Simulation summary

formula & symmetry & system & method & result \\
\hline
tantalum metal & P6₃/mmc, hexagonal & substitutional Zr dopant (ZrTa) (16-fold site), 1 in 36 & PBEsol & substitutional energy 0.0 eV \\
beta-niobium subcarbide & - & (11-20) slab, 8.1 Å film & r2SCAN & surface energy per unit area 3.4 J/m² \\